First-principles data

With LAK on r2SCAN geometries, we obtain for an O atom (bonded to 3 Ga; 3.82 Å from the defect) at interstitial H (charge -1; as H on metal; nearest metals Ga at 1.9 Å, In at 1.9 Å, Ga at 3.0 Å, Ga at 3.2 Å and Ga at 3.5 Å) in In-Ga-O in the amorphous phase (In:Ga at. ratio 1:5) (remark: such values missed their lab check; a learned potential made the glass; usually not the lowest form at this charge) a nuclear quadrupole coupling constant C_Q of ¹⁷O of 4.60 MHz.
Calculations on an O atom (bonded to 3 In at 2.12 to 2.23 Å) in amorphous In2O3 (defect-free, quenched sample 7) with HSE06 on r2SCAN geometries (remark: such values missed their lab check; a learned potential made the glass) yield a nuclear quadrupole coupling constant C_Q of ¹⁷O of 2.99 MHz.
Calculations on an O atom (bonded to 2 In and 2 Ga; 3.07 Å from the defect) at interstitial H (charge +1; as a hydroxyl; nearest metals Ga at 2.5 Å, Ga at 2.5 Å, In at 2.8 Å, In at 2.8 Å and Ga at 3.2 Å) in amorphous InGaZnO4 (a-InGaZnO4) with HSE06 on r2SCAN geometries (remark: such values missed their lab check; a learned potential made the glass; includes a lasting rearrangement of the glass) yield a nuclear quadrupole coupling constant C_Q of ¹⁷O of -1.61 MHz.
Calculations on an O atom (bonded to 3 Ga; 3.24 Å from the defect) at an O vacancy (charge +2; the missing O was bonded to 3 Ga; nearest metals Ga at 2.4 Å, Ga at 2.5 Å, Ga at 2.7 Å, Ga at 3.1 Å and Ga at 3.7 Å) in amorphous Ga2O3 (a-Ga2O3) with LAK on r2SCAN geometries (remark: such values missed their lab check; a learned potential made the glass; includes a lasting rearrangement of the glass) yield a nuclear quadrupole coupling constant C_Q of ¹⁷O of 5.71 MHz.
With LAK on r2SCAN geometries, we obtain for an O atom (bonded to 1 In and 3 Zn; 3.13 Å from the defect) at an O vacancy (charge 0; the missing O was bonded to 3 In and 1 Zn; nearest metals Zn at 1.9 Å, In at 1.9 Å, In at 2.1 Å, In at 2.3 Å and Ga at 3.3 Å) in amorphous multicomponent oxide with In, Ga and Zn cations in a mole ratio of 2:1:3 (remark: such values missed their lab check; a learned potential made the glass) a nuclear quadrupole coupling constant C_Q of ¹⁷O of -1.88 MHz.
Calculations on an O atom (bonded to 2 In and 1 Ga at 1.89 to 2.10 Å) in amorphous multicomponent oxide with In, Ga and Zn cations in a mole ratio of 4:1:1 (pristine, quenched model 6) with HSE06 on r2SCAN geometries (remark: such values missed their lab check; a learned potential made the glass) yield a nuclear quadrupole coupling constant C_Q of ¹⁷O of 2.59 MHz.
With HSE06 on r2SCAN geometries, we obtain for an O atom (bonded to 1 In, 1 Ga and 1 Zn; 2.72 Å from the defect) at interstitial H (charge -1; as a hydroxyl; nearest metals Ga at 2.5 Å, In at 2.7 Å, Ga at 2.9 Å, In at 2.9 Å and Ga at 3.1 Å) in amorphous multicomponent oxide with In, Ga and Zn cations in a mole ratio of 2:3:1 (remark: such values missed their lab check; a learned potential made the glass; metals trap two of the electrons, and in HSE06 such forms are almost never as stable as charge +1) a nuclear quadrupole coupling constant C_Q of ¹⁷O of 4.31 MHz.
Calculations on an O atom (bonded to 2 Ga and 1 Zn; 3.98 Å from the defect) at interstitial H (charge -1; as a hydroxyl; nearest metals Zn at 2.3 Å, Ga at 2.3 Å, In at 2.5 Å, Ga at 2.8 Å and Ga at 3.0 Å) in amorphous In-Ga-Zn oxide (In:Ga:Zn = 1:4:1) with HSE06 on r2SCAN geometries (remark: such values missed their lab check; a learned potential made the glass; metals trap two of the electrons, and in HSE06 such forms are almost never as stable as charge +1) yield a nuclear quadrupole coupling constant C_Q of ¹⁷O of 4.46 MHz.
Calculations on an O atom (bonded to 4 In at 2.11 to 2.19 Å) in amorphous In-Ga oxide (In:Ga = 3:1) (defect-free, quenched sample 6) with r²SCAN (remark: such values missed their lab check; a learned potential made the glass) yield a nuclear quadrupole coupling constant C_Q of ¹⁷O of -1.95 MHz and an asymmetry parameter η of the electric field gradient tensor of 0.56.
With r²SCAN, we obtain for an O atom (bonded to 1 In and 2 Ga; 3.96 Å from the defect) at an O vacancy (charge 0; the missing O was bonded to 3 In and 1 Ga; nearest metals In at 1.7 Å, In at 2.0 Å, In at 2.4 Å, Ga at 2.4 Å and Ga at 3.4 Å) in In-Ga-O in the amorphous phase (In:Ga at. ratio 1:1) (remark: such values missed their lab check; a learned potential made the glass; the sign means little, as η is near 1) a nuclear quadrupole coupling constant C_Q of ¹⁷O of -3.99 MHz and an asymmetry parameter η of the electric field gradient tensor of 0.90.
Calculations on an O atom (bonded to 4 In at 2.13 to 2.41 Å) in In-Zn-O in the amorphous phase (In:Zn at. ratio 5:1) (pristine, quenched model 4) with HSE06 on r2SCAN geometries (remark: such values missed their lab check; a learned potential made the glass) yield a nuclear quadrupole coupling constant C_Q of ¹⁷O of -3.53 MHz.
With HSE06 on r2SCAN geometries, we obtain for an O atom (bonded to 2 In and 1 Ga; 3.40 Å from the defect) at interstitial H (charge +1; as a hydroxyl; nearest metals In at 2.4 Å, In at 2.4 Å, In at 2.7 Å, Ga at 2.7 Å and Ga at 2.9 Å) in In-Ga-O in the amorphous phase (In:Ga at. ratio 2:1) (remark: such values missed their lab check; a learned potential made the glass) a nuclear quadrupole coupling constant C_Q of ¹⁷O of 5.34 MHz.
With HSE06 on r2SCAN geometries, we obtain for an O atom (bonded to 2 In and 1 Ga; 3.47 Å from the defect) at an O vacancy (charge 0; the missing O was bonded to 3 In; nearest metals In at 1.9 Å, In at 1.9 Å, In at 2.5 Å, In at 3.0 Å and Ga at 3.4 Å) in amorphous In-Ga-Zn oxide (In:Ga:Zn = 3:2:1) (remark: such values missed their lab check; a learned potential made the glass) a nuclear quadrupole coupling constant C_Q of ¹⁷O of 4.43 MHz.
Calculations on an O atom (bonded to 1 Ga and 2 Zn; 3.71 Å from the defect) at interstitial H (charge -1; as H on metal; nearest metals Zn at 1.7 Å, Zn at 1.7 Å, Zn at 3.2 Å, Ga at 3.3 Å and Ga at 3.3 Å) in Ga-Zn-O in the amorphous phase (Ga:Zn at. ratio 1:1) with HSE06 on r2SCAN geometries (remark: such values missed their lab check; a learned potential made the glass; usually not the lowest form at this charge) yield a nuclear quadrupole coupling constant C_Q of ¹⁷O of 5.85 MHz.
With HSE06 on r2SCAN geometries, we obtain for an O atom (bonded to 1 In, 1 Ga and 2 Zn; 2.78 Å from the defect) at an O vacancy holding one H (charge -1; as H on metal; the missing O was bonded to 1 In and 2 Zn; nearest metals Zn at 1.6 Å, Zn at 1.8 Å, In at 1.8 Å, In at 2.8 Å and Zn at 2.8 Å) in amorphous multicomponent oxide with In, Ga and Zn cations in a mole ratio of 1:1:4 (remark: such values missed their lab check; a learned potential made the glass; metals trap two of the electrons, and in HSE06 such forms are almost never as stable as charge +1) a nuclear quadrupole coupling constant C_Q of ¹⁷O of 3.22 MHz.
With LAK on r2SCAN geometries, we obtain for an O atom (bonded to 2 Ga and 1 Zn; 3.32 Å from the defect) at an O vacancy (charge +2; the missing O was bonded to 3 Ga; nearest metals Ga at 2.5 Å, Ga at 3.3 Å, Zn at 3.3 Å, Zn at 3.4 Å and Ga at 3.5 Å) in Ga-Zn-O in the amorphous phase (Ga:Zn at. ratio 2:1) (remark: such values missed their lab check; a learned potential made the glass; includes a lasting rearrangement of the glass) a nuclear quadrupole coupling constant C_Q of ¹⁷O of -5.22 MHz.
With HSE06 on r2SCAN geometries, we obtain for an O atom (bonded to 2 In and 2 Zn at 2.00 to 2.17 Å) in In-Zn-O in the amorphous phase (In:Zn at. ratio 1:2) (pristine, quenched model 4) (remark: such values missed their lab check; a learned potential made the glass) a nuclear quadrupole coupling constant C_Q of ¹⁷O of -4.15 MHz.
With r²SCAN, we obtain for an O atom (bonded to 4 Zn; 4.00 Å from the defect) at interstitial H (charge +1; as a hydroxyl; nearest metals Zn at 2.4 Å, Zn at 2.6 Å, Zn at 3.1 Å, Ga at 3.1 Å and Zn at 3.1 Å) in amorphous Ga-Zn oxide (Ga:Zn = 1:5) (remark: such values missed their lab check; a learned potential made the glass) a nuclear quadrupole coupling constant C_Q of ¹⁷O of 2.02 MHz and an asymmetry parameter η of the electric field gradient tensor of 0.69.
With HSE06 on r2SCAN geometries, we obtain for an O atom (bonded to 2 In and 2 Zn; 3.62 Å from the defect) at an O vacancy with one H 2.0 Å away (charge -1; as H on metal; the missing O was bonded to 3 In and 1 Zn; the metals nearest to the vacant site are Zn at 1.5 Å, In at 2.0 Å, In at 2.3 Å, In at 2.8 Å and In at 3.0 Å) in In-Zn-O in the amorphous phase (In:Zn at. ratio 1:1) (remark: such values missed their lab check; a learned potential made the glass; it may ionize in a larger cell; metals trap two of the electrons, and in HSE06 such forms are almost never as stable as charge +1) a nuclear quadrupole coupling constant C_Q of ¹⁷O of 4.55 MHz.
Calculations on an O atom (bonded to 2 In, 1 Ga and 1 Zn; 3.93 Å from the defect) at interstitial H (charge +1; as a hydroxyl; nearest metals In at 2.6 Å, In at 2.6 Å, Zn at 2.7 Å, In at 2.8 Å and In at 3.3 Å) in amorphous In-Ga-Zn oxide (In:Ga:Zn = 10:1:1) with r²SCAN (remark: such values missed their lab check; a learned potential made the glass) yield a nuclear quadrupole coupling constant C_Q of ¹⁷O of -3.40 MHz and an asymmetry parameter η of the electric field gradient tensor of 0.11.
Calculations on an O atom (bonded to 4 In; 3.98 Å from the defect) at an O vacancy (charge +2; the missing O was bonded to 3 In and 1 Zn; nearest metals Zn at 2.0 Å, In at 2.4 Å, In at 2.5 Å, In at 2.6 Å and In at 3.3 Å) in amorphous In-Zn oxide (In:Zn = 2:1) with r²SCAN (remark: such values missed their lab check; a learned potential made the glass) yield a nuclear quadrupole coupling constant C_Q of ¹⁷O of -1.84 MHz and an asymmetry parameter η of the electric field gradient tensor of 0.86.
Calculations on an O atom (bonded to 1 Ga and 2 Zn; 2.76 Å from the defect) at an O vacancy holding two H (charge +2; as one H on metal and a hydroxyl; the missing O was bonded to 1 Ga and 3 Zn; nearest metals Ga at 1.7 Å, Zn at 2.1 Å, Zn at 2.3 Å, Zn at 2.9 Å and Ga at 3.4 Å) in Ga-Zn-O in the amorphous phase (Ga:Zn at. ratio 1:2) with HSE06 on r2SCAN geometries (remark: such values missed their lab check; a learned potential made the glass) yield a nuclear quadrupole coupling constant C_Q of ¹⁷O of 3.48 MHz.
Calculations on an O atom (of a hydroxyl; neighbours Zn at 1.95 Å (which has 4 O), Zn at 1.99 Å (4 O), Zn at 2.10 Å (4 O); H at 1.023 and 2.28 Å; 1.02 Å from the defect) at two interstitial H from a split H2 (charge 0; as one H on metal and a hydroxyl; the metals nearest to either H are In at 1.9 Å, Zn at 2.4 Å, Zn at 2.4 Å, Zn at 2.5 Å and Zn at 2.5 Å) in amorphous multicomponent oxide with In, Ga and Zn cations in a mole ratio of 2:1:2 with r²SCAN (remark: such values missed their lab check; a learned potential made the glass) yield a nuclear quadrupole coupling constant C_Q of ¹⁷O of -2.67 MHz and an asymmetry parameter η of the electric field gradient tensor of 0.69.
Calculations on an O atom (bonded to 2 In and 1 Zn; 3.89 Å from the defect) at an O vacancy holding two H (charge +2; as one H on metal and a hydroxyl; the missing O was bonded to 3 In and 1 Zn; nearest metals In at 2.1 Å, In at 2.2 Å, Zn at 2.7 Å, In at 2.7 Å and Zn at 2.9 Å) in amorphous In-Ga-Zn oxide (In:Ga:Zn = 3:1:1) with LAK on r2SCAN geometries (remark: such values missed their lab check; a learned potential made the glass) yield a nuclear quadrupole coupling constant C_Q of ¹⁷O of 5.48 MHz.